Calculated properties

## Hf2Pd2Au (#63), (110)-oriented surface, 9.3-Å-thick slab
optB88-vdW results
density of states within about 0.2 eV of the Fermi energy: 0.707 states/eV per atom

## LaHf2Ir2 (#139), (100)-oriented surface, 8.9-Å-thick slab
DFT-LDA results
density of states within about 0.2 eV of the Fermi energy: 1.204 states/eV per atom

## Ba2CuZn (#194), (10-10)-oriented surface, 3.9-Å-thick slab
HSE results
remark: doubtful: the k-mesh, or the interpolation on it, may be too coarse
density of states within about 0.2 eV of the Fermi energy: 1.105 states/eV per atom

## NaCl-type InAs
vdW-DF-cx results
density of states within about 0.2 eV of the Fermi energy: 0.582 states/eV per atom
Fermi velocity averaged over the Fermi surface: 8.347 10⁵ m/s

## Y2Pt6P (#166)
N12 results
density of states within about 0.2 eV of the Fermi energy: 0.341 states/eV per atom

## Hf6AlAs2 (#189), (10-10)-oriented surface, 18.8-Å-thick slab
HSE results
density of states within about 0.2 eV of the Fermi energy: 0.456 states/eV per atom

## Y4Ag2ZnAl (#166), (10-10)-oriented surface, 4.4-Å-thick slab
r²SCAN+SOC results
density of states within about 0.2 eV of the Fermi energy: 1.002 states/eV per atom

## MgHf2In3 (#123)
vdW-DF3-opt1 results
density of states within about 0.2 eV of the Fermi energy: 0.485 states/eV per atom

## ZrCoNiZn (#216), (110)-oriented surface, 8.5-Å-thick slab
HSE results
density of states within about 0.2 eV of the Fermi energy: 0.487 states/eV per atom

## BaMg3 (Fm-3m), (110) surface, 22.0 Å film
vdW-DF-cx results
density of states within about 0.2 eV of the Fermi energy: 0.694 states/eV per atom

## CoPd2 (Immm)
PBEsol+SOC results
density of states within about 0.2 eV of the Fermi energy: 0.967 states/eV per atom
maximum spin magnetic moment on a single atom: 2.011 Bohr magnetons
largest absolute orbital contribution to an atom's magnetic moment: 0.109 Bohr magnetons

## La2PdGa (#123), (110)-oriented surface, 10.3-Å-thick slab
DFT-LDA results
remark: doubtful
density of states within about 0.2 eV of the Fermi energy: 0.866 states/eV per atom